Computed values

LAK ΔSCF on r²SCAN geometries predicts that an In atom (with a share of the trapped electrons; neighbours O at 2.13, 2.14, 2.19 and 2.24 Å; nearest metal In at 2.78 Å; 2.05 Å from the defect) at an O vacancy (charge 0; the missing O was bonded to 3 In and 1 Ga; nearest metals In at 1.9 Å, In at 2.1 Å, In at 2.3 Å, Ga at 2.9 Å and Zn at 3.3 Å) in amorphous In-Ga-Zn oxide (In:Ga:Zn = 3:1:2) (remark: not checked against measurements; a learned potential made the glass) has a core-level In 3d binding-energy shift (relative to its element's mean in the defect-free film) of -0.26 eV.
HSE06 ΔSCF on r²SCAN geometries predicts that an In atom (with a share of the trapped electrons; neighbours O at 2.10, 2.13 and 2.14 Å; nearest metal In at 2.74 Å; 3.69 Å from the defect) at interstitial H (charge -1; as a hydroxyl; nearest metals Zn at 2.5 Å, In at 2.5 Å, In at 2.7 Å, In at 2.8 Å and In at 3.0 Å) in amorphous In-Ga-Zn oxide (In:Ga:Zn = 4:1:1) (remark: not checked against measurements; a learned potential made the glass; metals trap two of the electrons, and in HSE06 such forms are almost never as stable as charge +1; includes a lasting rearrangement of the glass; without the cell's charged background, about 0.2 eV higher per unit of positive charge) has a core-level In 3d binding-energy shift (relative to its element's mean in the defect-free film) of -0.03 eV.
HSE06 ΔSCF on r²SCAN geometries gives a metal with a share of the trapped electrons at an O vacancy (charge 0) in amorphous In-Ga oxide (In:Ga = 1:1) (remark: not checked against measurements; a learned potential made the glass; some sites may ionize in a larger cell; some sites aren't minima in HSE06; some sites include a lasting rearrangement of the glass) a core-level In 3d binding-energy shift (relative to its element's mean in the defect-free film, mean over 31 sites where that is In) of -0.36 eV, a core-level In 3d binding-energy shift (relative to its element's mean in the defect-free film, lowest of 31 sites where that is In) of -0.96 eV, a core-level In 3d binding-energy shift (relative to its element's mean in the defect-free film, highest of 31 sites where that is In) of 0.18 eV, a scatter (1σ) of the core-level In 3d binding-energy shift (over 31 sites where that is In) of 0.29 eV, a core-level In 3d binding-energy shift (relative to its element's mean in the defect-free film, mean over the 4 sites where it's bonded to 3 O) of -0.19 eV and a core-level In 3d binding-energy shift (relative to its element's mean in the defect-free film, mean over the 20 sites where it's bonded to 4 O) of -0.34 eV.
r²SCAN ΔSCF gives an In atom (with a share of the trapped electrons; neighbours O at 2.16, 2.16, 2.29 and 2.34 Å; nearest metal In at 3.08 Å; 2.77 Å from the defect) at interstitial H (charge -1; as a hydroxyl; nearest metals Zn at 2.3 Å, In at 2.5 Å, In at 2.7 Å, In at 2.8 Å and In at 2.9 Å) in amorphous InZnO_x (In/Zn = 2/1) (remark: not checked against measurements; a learned potential made the glass; it may ionize in a larger cell; metals trap two of the electrons, and in HSE06 such forms are almost never as stable as charge +1; without the cell's charged background, about 0.2 eV higher per unit of positive charge) a core-level In 3d binding-energy shift (relative to its element's mean in the defect-free film) of -0.21 eV.
r²SCAN ΔSCF gives an In atom (neighbours O at 2.04, 2.07, 2.09, 2.09 and 2.32 Å; nearest metal Zn at 3.06 Å) in amorphous indium gallium zinc oxide with an atomic ratio of In:Ga:Zn = 2:3:1 (defect-free, melt-quenched sample 4) (remark: not checked against measurements; a learned potential made the glass) a core-level In 3d binding-energy shift (relative to its element's mean in the defect-free film) of -0.27 eV.
r²SCAN ΔSCF predicts that an In atom (with a share of the trapped electrons; neighbours O at 2.24, 2.25, 2.27 and 2.28 Å; nearest metal In at 2.95 Å; 5.06 Å from the defect) at interstitial H (charge -1; as a hydroxyl; nearest metals Ga at 2.4 Å, Ga at 2.7 Å, In at 2.7 Å, Ga at 2.8 Å and In at 3.2 Å) in amorphous InGaO_x (In/Ga = 1/5) (remark: not checked against measurements; a learned potential made the glass; it may ionize in a larger cell; metals trap two of the electrons, and in HSE06 such forms are almost never as stable as charge +1; without the cell's charged background, about 0.2 eV higher per unit of positive charge) has a core-level In 3d binding-energy shift (relative to its element's mean in the defect-free film) of -0.90 eV.
LAK ΔSCF on r²SCAN geometries predicts that an In atom (with a share of the trapped electrons; neighbours O at 2.20, 2.23, 2.26 and 2.45 Å; nearest metal Zn at 2.65 Å; 3.23 Å from the defect) at interstitial H (charge -1; as a hydroxyl; nearest metals Zn at 2.5 Å, Zn at 2.6 Å, In at 2.8 Å, Ga at 3.0 Å and In at 3.2 Å) in amorphous In-Ga-Zn oxide (In:Ga:Zn = 2:1:3) (remark: not checked against measurements; a learned potential made the glass; it may ionize in a larger cell; metals trap two of the electrons, and in HSE06 such forms are almost never as stable as charge +1; includes a lasting rearrangement of the glass; without the cell's charged background, about 0.2 eV higher per unit of positive charge) has a core-level In 3d binding-energy shift (relative to its element's mean in the defect-free film) of -0.65 eV.
r²SCAN ΔSCF gives an In atom (neighbours O at 2.04, 2.10, 2.10 and 2.23 Å; H at 1.89 Å; nearest metal In at 3.14 Å; 1.89 Å from the defect) at an O vacancy holding one H (charge +1; as H on metal; the missing O was bonded to 4 In; nearest metals In at 2.0 Å, In at 2.2 Å, In at 2.2 Å, In at 2.3 Å and Ga at 3.3 Å) in amorphous indium gallium zinc oxide with an atomic ratio of In:Ga:Zn = 3:2:1 (remark: not checked against measurements; a learned potential made the glass; without the cell's charged background, about 0.2 eV higher per unit of positive charge) a core-level In 3d binding-energy shift (relative to its element's mean in the defect-free film) of 0.17 eV.